When RhMn$_{3}$Si [P2$_{1}$3] is calculated with DFT (r2SCAN), the bulk elastic modulus is 133 GPa.

We ran PBEsol against the same mixture on PrCo2As2 [I4/mmm] (compare: mixture) and found that its ΔE vs. competing-phase mixture (PBEsol) is -54 meV/atom.

When the (001) surface of MgSb2S4 [C2/m] is calculated with r2SCAN+rVV10, the E$_{surf}$ is 0.16 J m⁻².

We ran DFT (r2SCAN) on In2B3 [P-3m1] and found that its net magnetic moment μ is 0.00 μ_B/atom.

We ran PET-MAD, harmonic, on a structure that the potential relaxed and DFT didn't on TaAuO$_{4}$ [P2$_{1}$/c] and found that its lowest Γ-point optical phonon frequency from a machine-learned potential (negative if imaginary) is 64 cm-1, its highest zone-centre mode wavenumber from an ML force field neglecting LO/TO splitting is 956 cm-1, its lowest cell-doubling zone-boundary phonon frequency (MLIP, imaginary modes shown as negative) is 45 cm-1, its imaginary soft-mode frequency from an ML potential (most negative value, 0 if none) is 0 cm-1, its MLIP maximum phonon frequency is 959 cm-1 and its average phonon frequency from a machine-learning interatomic potential is 354 cm-1.

We ran DFT (r2SCAN) on KSbS2 [C2/c] and found that its ion-clamped dielectric constant (r²SCAN) is 5.32.

We ran DFT (r2SCAN) on IrYS$_{3}$ [Pnma] and found that its ΔE$_{f}$ is -1.41 eV per atom.

We ran r2SCAN+U on RhScNiO$_{5}$ [P2$_{1}$/c] and found that its average volume per atom is 10.0 Å³ per atom.

We ran r2SCAN+rVV10 on Mn2Zn3Sb4 [P-3m1] and found that its density ρ is 6.68 g/cc, its formation energy ΔE$_{cp}$ relative to the most competing phases is 114 meV/atom, its crystal binding energy relative to isolated atoms is 2.59 eV per atom and its density of states at the Fermi level is 0.23 per eV per atom.

When Cu$_{2}$Ni$_{6}$Ge$_{7}$Si [Pm] is calculated with r2SCAN+rVV10, the average volume per atom is 13.4 Å³ per atom.

When SrMnC$_{2}$O$_{6}$ [P2$_{1}$/m] is calculated with r2SCAN+U, the net magnetic moment μ is 0.00 μ_B/atom.

When Sr2C3 [C2/m] is calculated with r2SCAN+rVV10, the net magnetic moment μ is 0.00 μ_B/atom.

We ran an optimally tuned hybrid (PBE-based) on Li$_{3}$Be$_{2}$PO$_{4}$F$_{4}$ [I$\bar{4}$] and found that its computed band gap indirectness (E$_{dir}$ − E$_{g}$) from the optimally tuned hybrid is 0.26 eV, its short-range HFX fraction α$_{SR}$ (tuned) is 41.4 % and its WF spread Ω for the orbital used to tune the hybrid is 3.64 Å².

When MnRu3Si4 [P21] is calculated with DFT (r2SCAN) (remark: the magnetic order is undecided), the net magnetic moment μ is 0.37 μ_B/atom.

When CaSiO$_{2}$ [P$\bar{1}$] is calculated with DFT (r2SCAN), the average volume per atom is 13.6 Å³ per atom.

When MoSi$_{2}$O$_{7}$ [P2$_{1}$] is calculated with r2SCAN+rVV10, the density ρ is 3.36 g/cc, the formation energy ΔE$_{cp}$ relative to the most competing phases is 34 meV/atom and the crystal binding energy relative to isolated atoms is 6.19 eV per atom.